the Boltzmann equation for a metal (on r2SCAN's electron-phonon coupling, with PBEsol's spin-orbit correction) gives WN [Pm-3m] (spin-orbit: if heavy) a phonon-limited electrical resistivity at 300 K of 21.72 μΩ cm, a phonon-limited resistivity at 300 K along the most conductive direction (r2SCAN, with any spin-orbit correction) of 21.72 μΩ cm, a resistivity along the most resistive direction divided by that along the least resistive (r²SCAN, any spin-orbit correction included) of 1.00, a r2SCAN electron mean free path at 300 K, including any spin-orbit correction of 5.6 nm, a r2SCAN Drude scattering time τ of electrons at 300 K, including any SOC correction of 7.7 fs and a r2SCAN resistivity of a square wire of width 8 nm at 300 K, including any spin-orbit correction of 36.7 μΩ cm.

the Boltzmann equation for a metal (on r2SCAN's electron-phonon coupling, with PBEsol's spin-orbit correction) gives hafnium aluminum silicide (Hf2Al5Si) [No. 115] (spin-orbit: if heavy) a phonon-limited electrical resistivity at 300 K of 13.07 μΩ cm, a phonon-limited resistivity at 300 K along the most conductive direction (r2SCAN, with any spin-orbit correction) of 11.17 μΩ cm, a resistivity along the most resistive direction divided by that along the least resistive (r²SCAN, any spin-orbit correction included) of 1.78, a r2SCAN electron mean free path at 300 K, including any spin-orbit correction of 21.9 nm, a r2SCAN Drude scattering time τ of electrons at 300 K, including any SOC correction of 28.9 fs and a r2SCAN resistivity of a square wire of width 8 nm at 300 K, including any spin-orbit correction of 45.8 μΩ cm.